Computed values

Task: estimate the r²SCAN+rVV10 on rescaled rev-vdW-DF2 geometries result for one aluminum atom incorporated on the titanium sublattice of Ti$_{5}$Si$_{3}$ at 0.2 Å below the Si/Ti-terminated (0001) face (remark: the same calculation in rev-vdW-DF2 missed its lab check on pure metals; the slab may have a lower magnetic state; reference state: run without spin, though it may be magnetic).
Answer: segregation energy E$_{seg}$ with respect to the same type of site at a depth of 5.1 Å (negative if this site is favoured) -1.20 eV

Q: What does RPBE on r²SCAN geometries give for Mn on Cu's site at the coherent twin boundary on (111) in Cu in Fm-3m (remark: not checked against measurements)?
A: The E$_{seg}$ at the site nearest the fault plane, negative for binding is 0.006 eV and the ΔE$_{seg}$ (most favorable site near the fault, negative = segregation favored) is -0.005 eV.

Q: What does RPBE on rescaled r²SCAN geometries (VASP) give for Mo on Al's site at the coherent twin boundary on (111) in Al in Fm-3m (remark: not checked against measurements; the reference site may not be converged)?
A: The E$_{seg}$ at the site nearest the fault plane, negative for binding is -0.039 eV.

Task: estimate the r²SCAN (VASP) result for Se on Ge's site at the extrinsic stacking fault on (111) in Ge in No. 227 (charge 0) (remark: not checked against measurements; the reference site may not be converged).
Answer: E$_{seg}$ at the site nearest the fault plane, negative for binding -0.170 eV and change in fault energy per 1% of sites, estimated for a dilute random solid solution -12.5 mJ/m²

Task: estimate the r²SCAN+rVV10 on rescaled rev-vdW-DF2 geometries result for substitutional S at the Co site 0.9 Å below the Co/Si-terminated CoSi(100) surface (S relaxes off the site) (remark: the same calculation in rev-vdW-DF2 missed its lab check on pure metals; the slab may have a lower magnetic state; metastable, as the impurity lies lower away from the site).
Answer: segregation energy E$_{seg}$ with respect to the same type of site at a depth of 4.3 Å (negative if this site is favoured) -4.76 eV

Task: estimate the r²SCAN result for S on N's site at the extrinsic stacking fault on (0001) in GaN in No. 186 (charge +1) (remark: not checked against measurements).
Answer: dopant segregation energy at the site closest to the fault plane, taken from the side of the polar fault with the lower dopant energy, negative values meaning segregation is favored 0.134 eV and minimum segregation energy over sites near the planar fault, for the side of the polar fault on which the defect has the lower energy, negative if bound to the fault -0.016 eV

Task: estimate the PBEsol on r²SCAN geometries result for P on Rh's site at the intrinsic stacking fault on (111) in Rh in No. 225 (remark: not checked against measurements; a lower structure may be missing).
Answer: E$_{seg}$ at the site nearest the fault plane, negative for binding -0.121 eV

Task: estimate the BEEF-vdW on rescaled rev-vdW-DF2 geometries result for substitutional B on the Ti site 4.2 Å below the Si-terminated C49-TiSi$_{2}$(021) surface (axes a < c < b, B relaxes off the site) (remark: the same calculation in rev-vdW-DF2 missed its lab check on pure metals; the real surface would probably be partly covered by its own adatoms; metastable, as a structure with a displaced host atom lies lower; reference state: a host atom moved far off its site).
Answer: segregation energy E$_{seg}$ with respect to the same type of site at a depth of 4.5 Å (negative if this site is favoured) 0.24 eV